Simulation summary

Within r2SCAN, Ag2Zn4Ga5 (C2/m) is found to have a computed electronic band gap of 0.00 eV.
Within r²SCAN+U, NaBaCr2F9 (P21/c) is found to have a computed electronic band gap of 3.81 eV.
CeRhAsN (P4/nmm) was studied in HSE06, where its computed electronic band gap equals 0.00 eV.
Within HSE06, Y6BiAs2P3 (C2/m) is found to have a computed electronic band gap of 0.00 eV.
Within HSE06, InSnPo (R-3m) is found to have a computed electronic band gap of 0.00 eV.
C12H8Cl2N4Pd (P21/c) was studied in HSE06, where its computed electronic band gap equals 2.89 eV.
Within HSE06, silver(I) cyanide (R3m) is found to have a computed electronic band gap of 4.16 eV.
Within HSE06, grossite (monocalcium dialuminate) is found to have a computed electronic band gap of 6.18 eV.
Within r²SCAN+rVV10, C21H14N4 (P-1) is found to have a computed electronic band gap of 3.45 eV.
Within HSE06, CsFe2Se3 (Cmcm) is found to have a computed electronic band gap of 2.08 eV.
HfZr2 (P6/mmm) was studied in r2SCAN, where its computed electronic band gap equals 0.00 eV. When HfZr2 (phase not stated) is measured, the band gap is 0 eV (a metal, no gap).
Y3PtZn2 (P-3m1) was studied in r2SCAN, where its computed electronic band gap equals 0.00 eV.
Within HSE06, Sr2ZnBiSb (Cmc21) is found to have a computed electronic band gap of 0.70 eV.
C8H9I3O2Te (P-1) was studied in HSE06, where its computed electronic band gap equals 2.20 eV.
Within r²SCAN+rVV10, RbPbTbCl6 (P-31c) (remark: 4f levels left out) is found to have a computed electronic band gap of 5.00 eV.
TlPmGeBr6 (P312) was studied in HSE06 (remark: 4f levels left out), where its computed electronic band gap equals 3.86 eV.